Compound	Case	Method	Remark	Result
an adlayer of atomic N on Si-terminated ZrSi2(021) (axes c < a < b)	0.92 nm² cell	r2SCAN+rVV10//rev-vdW-DF2	not checked against measurements; the surface itself rearranges; lies above a mixture of thinner and denser layers in rev-vdW-DF2; may be far too high, as forms that rebuild the surface were set aside	integral formation energy per adsorbate at 13.1 nm⁻², referred to gaseous N2 -1.09 eV
(CH3)3CN/t-WSi2(112), Si-terminated surface	periodic surface cell of 1.66 square nanometres	RPBE//rev-vdW-DF2	not checked against measurements; lies above a mixture of thinner and denser layers in rev-vdW-DF2	integral formation energy per adsorbate at 3.0 nm⁻² coverage, vs. CH4(g), NH3(g) and H2(g) 4.15 eV
adlayer of TiCp on N/Ti-terminated TiN(100)	periodic surface cell of 1.34 square nanometres	r2SCAN+rVV10//rev-vdW-DF2	not checked against measurements; lies above a mixture of thinner and denser layers in rev-vdW-DF2; may be too high, as it was run without spin	average formation energy per adsorbate at a coverage of 1.5 nm⁻², relative to bulk Ti and gas-phase CH4 and H2 5.12 eV
H-covered Mo(111) surface (atomic H adlayer)	periodic surface cell of 1.2 square nanometres	r2SCAN+rVV10//rev-vdW-DF2	at best metastable in rev-vdW-DF2	integral formation energy per adsorbate at 23.3 nm⁻², referred to gaseous H2 -0.41 eV